Calculated properties

formula & space group & system & method & result \\
\hline
AlCaHfLaO6 & Pc, #7 & - & HSE06 & calculated band gap 6.44 eV \\
K2Pd3Se4 & Fmmm & - & r²SCAN & formation energy -0.81 eV/atom \\
Al7As3P2S3 & Pmc21, #26 & - & r2SCAN+rVV10 & bulk modulus 62 GPa \\
Ca6Cd2As2S5 & R-3m & - & HSE06 & calculated band gap 1.55 eV \\
Li5NaO24SbV5Zn6 & P1, #1 & - & PBEsol & formation energy -2.04 eV/atom \\
Cd2ZnS3 & Cmc21 & - & r2SCAN+rVV10 & density 4.66 g/cm³; energy above competing phases 3 meV/atom; cohesive energy 3.09 eV/atom \\
RaSe5Sn2 & Pbam, #55 & - & r2SCAN+rVV10 & formation energy -0.85 eV/atom \\
vanadium monotelluride (VTe) & P4/nmm, #129 & - & r2SCAN+rVV10 & largest atomic moment 1.74 μB; magnetisation 0.00 T; lead of parallel spins over the best other order -114 meV per magnetic atom \\
OSZn2 & Pna21, #33 & - & HSEsol & calculated least direct gap 2.87 eV; density 4.96 g/cm³; energy above competing phases 52 meV/atom \\
cubic yttrium hydride oxide & F-43m, #216 & - & r²SCAN & bulk modulus 133 GPa \\
arsenic dioxide (AsO2) & Pnma, #62 & H_i center & the study of a defect in DD-RSH-CAM (with r2SCAN+rVV10's lattice and size correction) & interstitial hydrogen's donor level below the conduction-band bottom, by DD-RSH-CAM 3.45 eV; defect's acceptor level by DD-RSH-CAM, above the valence-band top 4.09 eV; defect's deepest level by DD-RSH-CAM, from the nearer band edge 3.45 eV; formation energy of interstitial H⁺ at the valence-band top, from H2 gas, by DD-RSH-CAM -3.02 eV \\
downeyite (selenious anhydride) & - & - & r²SCAN & electronic permittivity by r2SCAN 3.92 \\
Al5Ba8N3O37Si3Sr8Y8 & P1, #1 & - & r²SCAN & shear modulus 66 GPa; Young's modulus 164 GPa \\
As2Li2Mn3RbSb & P4/nmm, #129 & - & r²SCAN & bulk modulus 31 GPa \\
Hf3Pd5Ta & P4/nmm, #129 & - & r²SCAN & bulk modulus 167 GPa \\
yttrium monoaluminate (YAlO3) & R-3c, #167 & (12-32) surface & r²SCAN & surface energy 1.63 J/m2 \\